With DFT-PBE, we obtain for the (11-20) face of ScZnAlO4 in R3m (4.8 Å thick layer) an ionisation energy of 5.57 eV.
With DFT-r2SCAN, we obtain for the (001) surface of wolframite InTaO4 in P2/c (7.8 Å film) an ionisation energy of 6.86 eV.
With DFT-PBE, we obtain for the (010) face of TaNbAsP in Imm2 (3.4 Å thick layer) an ionisation energy of 4.85 eV.
Calculations on the (010) face of SiGe2N4 in P21/m (4.5 Å thick layer) with DFT-PBEsol yield an ionisation energy of 6.03 eV.